According to r2SCAN-D4//ωB97X-D3(BJ), the gas-phase dissociation MoCp(CO)(NO) → Mo(CO)(NO) + Cp (remark: not checked against measurements; the double hybrid and the other functionals disagree; a ground state's spin is unsure) has a D_0 of 4.31 eV.

According to PBE0-D3(BJ)//ωB97X-D3(BJ), the gas-phase dissociation Mo(EtCp)2H → Mo(EtCp)H + EtCp (remark: not checked against measurements; a ground state's spin is unsure) has a D_0 of 4.91 eV.

At the ωB97M-V//ωB97X-D3(BJ) level, SiCl(OSiH3) → SiCl + SiH3O (gas phase) (remark: not checked against measurements) shows a D_0 of 5.52 eV.

At the ωB97M-V//ωB97X-D3(BJ) level, the gas-phase dissociation InF3(CO) → InF3 + CO (remark: not checked against measurements) shows a D_0 of 0.47 eV.